At the CCSD(T)//ωB97X-D3(BJ) level, the gas-phase dissociative ionization e⁻ + BMe2(NH3) → BMe(NH3) + CH3⁺ + 2 e⁻ (remark: not checked against measurements) shows a thermochemical reaction threshold ΔE(0 K) of 13.40 eV.

At the r²SCAN-D4//ωB97X-D3(BJ) level, the gas-phase dissociative electron attachment e⁻ + GaMe2(NiPr2) → GaMe(NiPr2)⁻ + CH3 (remark: not checked against measurements) shows a thermochemical reaction threshold ΔE(0 K) of 1.83 eV.

According to CCSD(T)//ωB97X-D3(BJ), the loss of Cl⁻ from WCl2(OH) on gas-phase electron attachment to leave neutral WCl(OH) (remark: not checked against measurements; a ground state's spin is unsure) has a thermochemical reaction threshold ΔE(0 K) of 0.67 eV.

At the r²SCAN-D4//ωB97X-D3(BJ) level, the gas-phase dipolar dissociation e⁻ + Mo(CO)(NH3) → Mo(CO)⁻ + NH3⁺ + e⁻ (remark: not checked against measurements; a ground state's spin is unsure) shows a thermochemical reaction threshold ΔE(0 K) of 10.32 eV.

At the PBE0-D3(BJ)//ωB97X-D3(BJ) level, S⁺ fragment ion production via e⁻ + MoSF4 → MoF4 + S⁺ + 2e⁻ in the gas phase (remark: not checked against measurements) shows a thermochemical reaction threshold ΔE(0 K) of 14.04 eV.

According to r²SCAN-D4//ωB97X-D3(BJ), the gas-phase DEA reaction MoCl(CO)3 + e⁻ → Mo(CO)3⁻ + Cl (remark: not checked against measurements) has a thermochemical reaction threshold ΔE(0 K) of 2.31 eV.

At the r²SCAN-D4//ωB97X-D3(BJ) level, the loss of Cl⁻ from GeCl3 on gas-phase electron attachment to leave neutral GeCl2 (remark: not checked against measurements) shows a thermochemical reaction threshold ΔE(0 K) of -1.45 eV.

According to ωB97M-V//ωB97X-D3(BJ), the gas-phase dissociative ionization e⁻ + AlMe(OMe) → Al(OMe)⁺ + CH3 + 2 e⁻ (remark: not checked against measurements) has a thermochemical reaction threshold ΔE(0 K) of 10.08 eV.

According to B2GP-PLYP-D3(BJ)//ωB97X-D3(BJ), the gas-phase dissociative ionization e⁻ + Si(allyl)Cl3 → Si(allyl)Cl2 + Cl⁺ + 2 e⁻ (remark: not checked against measurements) has a thermochemical reaction threshold ΔE(0 K) of 17.60 eV.

At the r²SCAN-D4//ωB97X-D3(BJ) level, the gas-phase DEA reaction InH(OH) + e⁻ → In(OH)⁻ + H (remark: not checked against measurements) shows a thermochemical reaction threshold ΔE(0 K) of 0.81 eV.

According to ωB97M-V//ωB97X-D3(BJ), the gas-phase dissociative ionization e⁻ + RhCp(py) → Rh(py)⁺ (rearranged) + Cp + 2 e⁻ (py: pyridine) (remark: not checked against measurements) has a thermochemical reaction threshold ΔE(0 K) of 9.69 eV.

According to CCSD(T)//ωB97X-D3(BJ), the gas-phase ion-pair dissociation e⁻ + VOBr → VBr⁺ + O⁻ + e⁻ (remark: not checked against measurements; some of this molecule's thresholds have a large triples correction) has a thermochemical reaction threshold ΔE(0 K) of 12.74 eV.